DFT results

When the lead niobium selenide PbNb5Se8 (space group C2/m, no. 12) is calculated with r2SCAN, the μ0M is 0.011 T and the spin polarization at EF is 10 %. We ran r2SCAN on Sc3Zr3MnSb2 (space group P-62m) and found that its cell volume per atom is 21.9 Å3/atom.